Simulation summary

r²SCAN+rVV10 run on clean silicon (001) surface with a 2×1 reconstruction, reaction AsH3(g) → AsH2* + H* (dissociative adsorption; AsH2 goes to the Si atom and H to the Sb atom) at the two atoms of one dimer (bare Si and bare Sb), surface supercell of 2.36 nm² (remark: not checked against measurements; the adsorbed state is at another site) finished: adsorption energy before reaction (negative if bound) = -0.94 eV
r²SCAN with HSE06 band edges run on tausonite (strontium titanate), Cr incorporated on the Sr sublattice (Cr_Sr), chemical potentials referenced to the elemental phases (remark: not checked against measurements) finished: formation energy with Fermi level in mid gap = 3.14 eV, most stable charge with Fermi level in mid gap = 1 e